| crystal | space group | case | theory | perpendicular strain ε_⊥ along the (0001) normal [%] |
|---|---|---|---|---|
| Zr₃Hf₂S₇Se₃ | P3m1 | -1.5% biaxial strain in the (0001) plane | rev-vdW-DF2 | 0.641 |
| corundum-type gallium(III) oxide | - | +1% biaxial strain in the (0001) plane | PBEsol | -0.748 |
| 4H-germanium | P6₃/mmc | -2% biaxial strain in the (0001) plane | PBEsol | 0.649 |
| Cd₅SeTe₄ | R3m | +0.8% biaxial strain in the (0001) plane | PBEsol | -0.672 |